First-principles data

Formula & Space group & Functional & Transverse acoustic velocity vT in polycrystalline form [km s⁻¹] & Debye temperature (elastic) [K] \\
\hline
MgO2ZnZr6 & Fm-3m & PBEsol & 1.886 & 246.5 \\